{"formula": "Sc2AgZn", "sg": "P4/mmm", "xc": "PBEsol", "min. optical phonon freq. at Γ (imag. as negative) [1/cm]": 98.74, "basal-plane resistivity due to electron-phonon scattering at room temperature [μΩ·cm]": 29.49, "ρc (phonon-limited, 300 K) [μΩ·cm]": 44.88, "λep": 0.314, "300 K electron mean free path [nm]": 4.608}